Computed values

According to r2SCAN+rVV10, triclinic C4H8Li2O8(010) surface in No. 2 (outermost layer a half-occupied layer of H, subsurface a half-occupied layer of Li, O, a half-occupied layer of H and O) has a surface energy γ of 0.42 J/m².
At the DFT (r2SCAN) level, tetragonal intermetallic V2Ru3Zn(100) surface in No. 123 (outermost layer a half-occupied layer of Ru, subsurface V2Zn) shows a surface energy γ of 2.86 J/m².